Computed values

Crystal & Space group & System & Theory & E$_{ads}$(H) on an anion [eV] \\
\hline
V$_{2}$O$_{5}$(110) & No. 43 & on: anion & r²SCAN+U & -1.46 \\
MgNi$_{2}$O$_{4}$(001) & No. 74 & on: anion & r²SCAN+U & -1.87 \\
Sc$_{6}$HfNb$_{5}$O$_{24}$(2$\bar{1}$1) & No. 2 & on: anion & r²SCAN & -2.94 \\
InWO$_{4}$(010) & No. 65 & on: anion & r²SCAN+U & -0.38 \\
Cu$_{2}$Mg$_{22}$MnO$_{28}$(001) & No. 12 & on: anion & r²SCAN+U & -1.70 \\
Cs3MoO5 & Ibam & (011) surface, on: anion & r²SCAN+U & -2.73 \\
NdCuO$_{3}$(100) & No. 62 & on: anion & r²SCAN & -2.11 \\
triclinic CuWO$_{4}$(010) & - & on: anion & r²SCAN+U & -0.82 \\
Magnéli phase Ti$_{6}$O$_{11}$(103) & No. 2 & - & r²SCAN+U & 0.08 \\
Ra$_{2}$CeRuO$_{6}$(111) & No. 225 & on: anion & r²SCAN & -1.36 \\
Zn2WO4 & C2/c & (010) surface & r²SCAN+U & 0.25 \\
SrV$_{4}$O$_{10}$(001) & No. 2 & - & r²SCAN+U & -0.65 \\